Calculated properties

Within r²SCAN, substitutional N on an O site near the amorphous SiO₂/amorphous InGaZnO₄ interface (1.3 Å into the amorphous InGaZnO4 from interface 1) (remark: one site in one model; the glass itself may hold the carrier; includes a wider rearrangement of the stack; an unsure charge correction; the same calculation in HSE06 missed its lab check) is found to have a +5/0 trap level above the valence band edge of amorphous InGaZnO₄ of 1.19 eV and a +5/-1 trap level above the valence band edge of amorphous InGaZnO₄ of 1.21 eV.
P trapped at a vacancy of C in WC [P-6m2] (P next to 6 W and 8 C, including the vacancy's formation, P taken from P2 gas, removed C referred to the pure element) was studied in r2SCAN+rVV10 on rescaled r2SCAN geometries (remark: not checked against measurements), where its heat of solution without zero-point correction equals -0.01 eV and its energy of solution corrected for zero-point vibrations using r2SCAN frequencies equals 0.06 eV.
The band of the C-C stretch of CH bonded to two C and Ru (mixed with the bend of CH bonded to two C and Ru; the higher in wavenumber of 2 such; 2 modes per cell) at the reacting site after the step RuCp2 → Ru(C5H5)* + C5H5* on Ir(111) covered by a quarter monolayer of fcc-hollow O in a (2×2) structure (1.0 nm² cell) was studied in PBEsol (remark: the product may have lower forms), where its average interatomic distance in the bonds that stretch equals 1.432 Å.
polar Pca2₁ ZrO₂ containing Al on 12.5% of cation sites together with compensating O-site vacancies on 3.12% of O sites ((111) film at 0% biaxial strain, one quasi-random Zr28Al4O62 cell) was studied in r²SCAN (remark: not checked against measurements; the polar phase is strongly distorted), where its cell parameter a equals 5.271 Å, its cell length b equals 5.012 Å and its lattice constant c equals 5.096 Å.
Within r2SCAN+rVV10 on rev-vdW-DF2 geometries, an ordered monolayer of the thiol C6HF5S (R-SH → RS* + ½ H2, R = pentafluorophenyl) on bare Ni(111) (2.75 molecules per nm², 1 per cell) (remark: this kind of calculation missed its lab check; such changes were mostly too negative; a lower structure may have been missed) is found to have a work function shift ΔΦ on coating of -0.27 eV.
Within HSE06, a complex of Ca incorporated on the Y sublattice and a vacancy on the O sublattice in cubic Y₂O₃ [Ia3̄] (charge 0, spin 1/2, on the Y site with 6 O at a mean 2.28 Å, about C1 symmetry, nucleus: Y with 5 O at 2.22 to 2.30 Å, with the most spin) (remark: the isotropic part lacks core polarization) is found to have an isotropic part of the ⁸⁹Y hyperfine tensor of -69.0 MHz and an axial component b of the ⁸⁹Y hyperfine tensor (where A∥ = a + 2b) of -6.50 MHz.
Within LAK on r2SCAN geometries, a Ga atom (bonded to 5 O; 3.49 Å from the defect) at interstitial H (charge +1; as a hydroxyl; nearest metals Ga at 2.5 Å, Ga at 2.5 Å, Ga at 2.7 Å, Ga at 2.9 Å and Ga at 3.1 Å) in Ga₂O₃ with an amorphous structure (remark: such values missed their lab check; a learned potential made the glass; the sign means little, as η is near 1) is found to have a ⁷¹Ga quadrupolar coupling constant C_Q of 19.4 MHz.
The reaction Sb(CH3)3(g) → Sb(CH3)2* + CH3* (dissociative adsorption; Sb(CH3)2 goes to the As atom and CH3 to the Ga atom) at a threefold atom at the trench's edge and the dimer atom that it bears (bare Ga and bare As) on clean GaAs(001)-β2(2×4) (2.55 nm² cell) was studied in rev-vdW-DF2//r2SCAN+rVV10 (remark: not checked against measurements), where its adsorption energy of the reactant before it reacts (negative values mean binding) equals -0.99 eV and its product energy referenced to the separated reactants equals -1.16 eV.
the gas-phase abstraction Cu(hfac)(vtms) + H → Cu(Si(CH2)(CH3)2(CHCH2))(hfac) + H2 (hfac: hexafluoroacetylacetonate, vtms: vinyltrimethylsilane, SiC5H12) was studied in PW6B95-D3(BJ)//ωB97X-D3(BJ) (remark: the same calculation in ωB97M-V missed its lab check on activation energies), where its 298 K activation enthalpy for the doublet channel measured from the separated-reactant asymptote equals 28.5 kJ/mol.
Within PBEsol, Mn on the Si site at the tetragonal WSi₂(110)/Si-terminated 3C-SiC(111) coincidence interface (one solute atom per 0.71 nm², matched at 4:9 surface cells, rotated by 0.2°, SiC strained by -1.7% and -2.5%) (remark: not checked against measurements; an idealized interface, with no sites tried inside the SiC) is found to have a solute binding energy at the most stable site relative to a substitutional site in bulk WSi₂, negative if bound of -1.29 eV.
An O atom (bonded to 2 In and 1 Ga; 3.00 Å from the defect) at interstitial H (charge -1; as H on metal; nearest metals In at 1.8 Å, In at 2.7 Å, Zn at 2.8 Å, Zn at 2.9 Å and Zn at 3.5 Å) in amorphous 2:1:1 indium-gallium-zinc oxide was studied in r²SCAN (remark: such values missed their lab check; a learned potential made the glass; usually not the lowest form at this charge), where its ¹⁷O NMR quadrupolar coupling parameter C_Q equals 4.64 MHz and its asymmetry ηQ of the quadrupole coupling tensor equals 0.88.
Within LAK on r2SCAN geometries, Si:MgZnO₂ (Pmc2₁) at [Si] = 6.6×10²⁰ cm⁻³, i.e. 3.12% of the Mg sites (ordered alloy, periodic array of neutral dopants, at the undoped r2SCAN lattice, no spin-orbit coupling) (remark: not checked against measurements) is found to have a Fermi energy measured from the bottom of the conduction band for rigid filling of the undoped host bands with as many electrons of 1.084 eV and a density of states at the Fermi energy for a rigid-band model of the pristine host with equal electron density of 2.3e+21 per eV per cm³.
Within PBEsol on r2SCAN geometries, Mn solute in HfC [Fm3̄m] (rich limits set by the pure elements or spontaneous vacancies, ignoring other compounds) (remark: the same calculation in r2SCAN missed its lab check) is found to have an equilibrium Ea for C-vacancy-assisted diffusion from the ground-state site, Hf-rich of 4.27 eV and an activation energy for C-vacancy-mediated diffusion at equilibrium under C-rich conditions, referenced to the most stable site of 7.92 eV.
oxygen-vacancy–fluorine complex near the interface of an amorphous HfO₂ film on amorphous InGaZn₄O₇ (0.2 Å into the amorphous HfO2 from interface 1) was studied in HSE06 (remark: one site in one model; the defect moves or rebonds away from this site; a lower structure may be missing; its depth differs with its charge; not checked against measurements), where its energy released on binding a free F atom, with the Fermi level at the valence-band maximum of amorphous InGaZn₄O₇ equals 1.49 eV, its energy gain on capture of a free F atom (positive if bound), Fermi level at the centre of the a-InGaZn₄O₇ gap equals 2.73 eV and its energy required to remove the F atom to a free atom, with the Fermi level at the CBM of amorphous InGaZn₄O₇ equals 3.96 eV.
A random atom in amorphous gallium zinc oxide with an atomic Ga:Zn ratio of 5:1 (defect-free) was studied in LAK ΔSCF on r2SCAN geometries (remark: not checked against measurements; a learned potential made the glass), where its Zn 2p BE shift vs. the defect-free film's Zn mean (average of the 3 sites with 5 O as bonded neighbors) equals -0.13 eV.
Within r²SCAN, Rh incorporated on the Al sublattice in Al₈SbAs₇ [F4̄3m] (an ordered alloy, on the 16e site with 3 As + 1 Sb neighbours at a mean 2.49 Å) is found to have a Q_Bader(Rh), q = +2 of -0.14 e, a Q_Bader(Rh), q = +1 of -0.14 e and a Q_Bader(Rh), q = -1 of -0.22 e.
gaseous SnH2F (name: fluorodihydridotin) was studied in binary-encounter-Bethe (BEB) theory on G0W0 levels//ωB97X-D3(BJ) (remark: not checked against measurements), where its Maxwellian EII rate coefficient at kT_e = 2 eV equals 1.8e-16 m³/s, its Maxwellian EII rate coefficient at kT_e = 3 eV equals 1.4e-15 m³/s, its Maxwellian EII rate coefficient at kT_e = 5 eV equals 8.4e-15 m³/s and its Maxwellian EII rate coefficient at kT_e = 10 eV equals 4.2e-14 m³/s.
Within HSE06 ΔSCF on r2SCAN geometries, an O atom (neighbours Ga at 1.88 Å (which has 4 O), In at 2.13 Å (5 O), In at 2.17 Å (6 O); 2.78 Å from the defect) at an O vacancy (charge +2; the missing O was bonded to 2 In, 1 Ga and 1 Zn; nearest metals In at 2.0 Å, Zn at 2.0 Å, In at 2.4 Å, Ga at 2.6 Å and Ga at 3.6 Å) in amorphous In-Ga-Zn oxide (In:Ga:Zn = 2:3:1) (remark: not checked against measurements; a learned potential made the glass; without the cell's charged background, about 0.2 eV higher per unit of positive charge) is found to have an O 1s binding energy relative to the average for oxygen in the defect-free film of -0.25 eV.
Within PBEsol on HSE06 geometries, a complex of Sr incorporated on the Hf sublattice and Li at an interstitial site in monoclinic HfO₂ [P2₁/c] (charge 0, spin 1/2, about C1 symmetry, nucleus: Sr with 7 O at 2.27 to 2.52 Å, part of the defect, 4.43 Å from the atom with the most spin) (remark: this charge is never the stable one; the isotropic part lacks core polarization) is found to have a ⁸⁷Sr Fermi contact constant a of -8.22 MHz and a dipolar hyperfine coupling constant T of ⁸⁷Sr (A∥ = a_iso + 2T) of -3.28 MHz.
The recoil ejection of F from the surface of initially bare α-Al2O3(0001), then modified (O replaced by 2 F: 0.7 per nm²) (kick along the outward normal to the F atom, which has 3 F-Al bonds to the surface and lies 2.33 Å below the highest atom, 1.37 nm² cell at 0 K) was studied in RPBE on r2SCAN geometries (remark: not checked against measurements), where its rigid dissociation energy for loss of neutral F (no atoms relaxed) equals 7.09 eV.
A Ga atom (bonded to 4 O; 3.47 Å from the defect) at an O vacancy holding one H (charge +1; as H on metal; the missing O was bonded to 3 Ga; nearest metals Ga at 1.6 Å, Ga at 2.7 Å, Ga at 3.2 Å, Ga at 3.4 Å and Zn at 3.4 Å) in amorphous gallium zinc oxide with an atomic Ga:Zn ratio of 2:1 was studied in r²SCAN (remark: not checked against measurements; a learned potential made the glass; without the cell's charged background, about 0.2 eV higher per unit of positive charge; with the core hole its sign may differ), where its initial-state chemical shift of the Ga 1s binding energy from its mean in the defect-free film equals 0.16 eV and its initial-state Ga 1s core-level shift (CLS) from the same atom's binding energy in the pristine structure equals 0.07 eV.
Within binary-encounter-Bethe (BEB) theory on G0W0 levels//ωB97X-D3(BJ), gaseous SiCl(NH2)3 (name: triaminochlorosilane) (remark: not checked against measurements) is found to have an electron energy at which the ionization cross section peaks of 73 eV.
Within LAK on r2SCAN geometries, an O atom (bonded to 3 In and 1 Zn; 3.20 Å from the defect) at an O vacancy (charge 0; the missing O was bonded to 3 In; nearest metals In at 1.8 Å, In at 1.9 Å, In at 2.4 Å, Zn at 3.0 Å and In at 3.8 Å) in amorphous indium zinc oxide with an atomic In:Zn ratio of 5:1 (remark: such values missed their lab check; a learned potential made the glass; the sign means little, as η is near 1) is found to have a ¹⁷O NMR quadrupolar coupling parameter C_Q of 0.99 MHz.
An In atom (bonded to 7 O at 2.09 to 2.35 Å) in amorphous In-Ga oxide (In:Ga = 3:1) (defect-free, quenched sample 6) was studied in r2SCAN with semicore states (remark: such values missed their lab check, which had only other elements; a learned potential made the glass), where its ¹¹⁵In quadrupolar coupling constant C_Q equals -202 MHz.
the reactant complex of the gas-phase ligand exchange Ir(CH2CHCHCH2)Cp + AlCl3 → Ir(CH2CHCHCH2)Cl + AlCpCl2 (singlet) was studied in r2SCAN-D4//ωB97X-D3(BJ) (remark: not checked against measurements), where its enthalpy change from the free reactants at 298 K equals -125.4 kJ/mol.
Within r2SCAN ΔSCF, an O atom (neighbours Zn at 1.89 Å (which has 3 O), Zn at 1.96 Å (4 O), Zn at 2.00 Å (4 O), Zn at 2.05 Å (4 O); 3.11 Å from the defect) at an O vacancy (charge 0; the missing O was bonded to 2 In and 2 Zn; nearest metals In at 1.5 Å, Zn at 1.9 Å, Zn at 2.4 Å, In at 2.5 Å and Zn at 2.9 Å) in amorphous In-Zn oxide (In:Zn = 1:2) (remark: not checked against measurements; a learned potential made the glass; includes a lasting rearrangement of the glass) is found to have an O 1s binding energy relative to the average for oxygen in the defect-free film of 0.13 eV.
Within DD-PBE0 + transition-state theory with r2SCAN prefactors, an interstitial N2 molecule in amorphous InGaZnO4 of low density (5.24 g/cm³) (mean over sites beside voids) (remark: a learned potential made the glass; not checked against measurements; a lower hop is often missed; one hop doesn't show how mobile it is) is found to have a log10 of the per-second rate of N₂ relocation over the lowest barrier, 0 charge state, 100 °C of -13.0, a log10 of the per-second rate of N₂ relocation over the lowest barrier, 0 charge state, 250 °C of -5.9 and a log10 of the per-second rate of N₂ relocation over the lowest barrier, 0 charge state, 400 °C of -2.0.
the reaction N2O* → NO* + N* on Ru(0001) precovered with 2.9 PF3 per nm² (1.02 nm² cell) was studied in harmonic transition-state theory on RPBE//rev-vdW-DF2, where its log10 of the forward rate coefficient in s⁻¹ at 200 °C equals 13.0, its log10 of the forward rate coefficient in s⁻¹ at 300 °C equals 13.1, its log10 of the forward rate coefficient in s⁻¹ at 400 °C equals 13.1, its log10 kb (s⁻¹ per site, unit coverages) at 300 °C equals -7.0 and its log10 of the reactive uptake coefficient at 300 °C, excluding site blocking by the layer equals -4.6.
Within optB88-vdW on rev-vdW-DF2 geometries, an ordered monolayer of the thiol C18H38S (R-SH → RS* + H*, R = octadecyl, H* on a surface anion) on unmodified ZrO₂(001) in the monoclinic phase (remark: not checked against measurements; the surface may rebuild to a lower form; a small difference, which magnifies errors; at one density or more, includes a rearrangement of the surface) is found to have a reaction energy ΔEr per molecule inserted into the monolayer (from 2.48 to 3.73 molecules/nm², negative if downhill) of -3.7 eV.
a near-interface Si dangling bond with two O and one Si back-bonds at SiO₂ on Si(111) (1.4 Å into the amorphous SiO2 from interface 1, total charge 0, reaction: Si-H + HF → Si-F + H2) was studied in HSE06 (remark: one path at one site in one model; an end point may not be fully relaxed; the products have a lower arrangement; not checked against measurements), where its activation energy of the reverse reaction equals 1.93 eV and its reaction energy ΔEr (EFS − EIS) equals -0.86 eV.
Within r²SCAN, Cd on Ga's site next to Te on P's site in zinc-blende GaP [F-43m] (charge 0, atom: Cd with 3 P at 2.46 Å and 1 Te at 2.78 Å, part of the defect) is found to have a QTAIM atomic charge of Cd in the ground state of 0.55 e.
Within LAK with a full core hole on r2SCAN geometries, an O atom (neighbours Ga at 1.81 Å (which has 4 O), Zn at 1.91 Å (4 O), Zn at 1.91 Å (4 O)) in amorphous Ga-Zn oxide (Ga:Zn = 1:1) (defect-free, quenched sample 6, 1 eV broadening, energy scale calibrated to ZnO's measured peak) (remark: not checked against measurements; a learned potential made the glass) is found to have a σ_peak (O K-edge absorption, 1st of 4 peaks) of 0.97 Mb, an O K-edge XANES peak height (absolute cross section, 2nd of 4 peaks) of 0.75 Mb, an O K-edge XANES peak cross-section (peak 3 of 4) of 0.61 Mb and an oxygen K-edge X-ray absorption cross section at peak 4 of 4 of 0.47 Mb.